Simulation summary

single Co adatom on Ru(0001) with 0.25 ML Sn substituted into the top layer by PBEsol (remark: not checked against measurements; the added element's arrangement is assumed) -> activation energy for adatom hopping along the easiest direction 0.861 eV
individual O atom on the (111) surface of Cu by r²SCAN+rVV10 (remark: this method missed its lab check on barriers) -> activation energy for adatom hopping along the easiest direction 0.399 eV
single Mo adatom on Mo(110) with 25% of the surface-layer atoms replaced by Pb by RPBE (remark: not checked against measurements; the adatom is metastable, as it's lower once it enters or rearranges the surface; the added element's arrangement is assumed) -> activation energy for adatom hopping along the easiest direction 1.401 eV, activation barrier for atomic exchange between the adatom and the surface layer 1.417 eV
a single Co adatom on Ag(111) by r²SCAN+rVV10 (remark: this method missed its lab check on barriers) -> activation energy for adatom hopping along the easiest direction 0.056 eV
single Co adatom on uncoated MgO(100) by rev-vdW-DF2 (remark: the same calculation in r2SCAN+rVV10 missed its lab check on barriers) -> activation energy for adatom hopping along the easiest direction 0.541 eV
a single Ru adatom on Co(0001) with Zr in a quarter of its top layer by RPBE (remark: not checked against measurements; the added element's arrangement is assumed) -> activation energy for adatom hopping along the easiest direction 0.821 eV, activation barrier for atomic exchange between the adatom and the surface layer 1.136 eV
single W adatom on W(110) with 25% of the surface-layer atoms replaced by Sb by r²SCAN+rVV10 (remark: not checked against measurements; the adatom is metastable, as it's lower once it enters or rearranges the surface; it may sink or react before it hops; the adatom is partly embedded, or the surface buckles under it; the added element's arrangement is assumed) -> activation energy for adatom hopping along the easiest direction 1.269 eV, activation barrier for atomic exchange between the adatom and the surface layer 0.190 eV
single Rh adatom on Rh(111) with 25% of the surface-layer atoms replaced by Ru by r²SCAN+rVV10 (remark: not checked against measurements; the program warned about an electronic state; the slab's magnetism may be an artefact; the added element's arrangement is assumed) -> activation energy for adatom hopping along the easiest direction 0.463 eV
Cu on Ir(111)-supported pseudomorphic bilayer Pt (one adatom) by PBEsol (remark: not checked against measurements; the added element's arrangement is assumed) -> activation energy for adatom hopping along the easiest direction 0.161 eV
single O adatom on uncoated GaN(10-10) by HSE06//r²SCAN+rVV10 (remark: the same calculation in r2SCAN+rVV10 missed its lab check on barriers) -> activation energy for adatom hopping along the easiest direction 1.241 eV, activation energy for adatom hopping in the second easiest direction 1.251 eV
single Cu adatom on unpassivated Ti-terminated TiN(111) by RPBE (remark: the same calculation in r2SCAN+rVV10 missed its lab check on barriers; the program warned about an electronic state; the slab's magnetism may be an artefact) -> activation energy for adatom hopping along the easiest direction 0.097 eV
a single S adatom on graphene by r²SCAN+rVV10 (remark: this method missed its lab check on barriers) -> activation energy for adatom hopping along the easiest direction 0.314 eV
single Ag adatom on uncoated AlN(10-10) by PBEsol (remark: the same calculation in r2SCAN+rVV10 missed its lab check on barriers) -> activation energy for adatom hopping along the easiest direction 0.212 eV, activation energy for adatom hopping in the second easiest direction 0.572 eV
individual Co atom on the (0001) surface of Os by PBEsol (remark: the same calculation in r2SCAN+rVV10 missed its lab check on barriers) -> activation energy for adatom hopping along the easiest direction 0.392 eV
single adsorbed aluminum atom on the uncovered (100) facet of c-TaN in its distorted geometry by r²SCAN+rVV10 (remark: this method missed its lab check on barriers; the slab's magnetism may be an artefact; a soft, vacancy-free slab, unlike the real crystal) -> activation energy for adatom hopping along the easiest direction 0.808 eV, activation energy for adatom hopping in the second easiest direction 0.818 eV
a single O adatom on Ni(111) by r²SCAN+rVV10 (remark: this method missed its lab check on barriers) -> activation energy for adatom hopping along the easiest direction 0.615 eV
a single Mo adatom on two layers of pseudomorphic Mo on Ta(110) by r²SCAN+rVV10 (remark: not checked against measurements; the added element's arrangement is assumed) -> activation energy for adatom hopping along the easiest direction 0.594 eV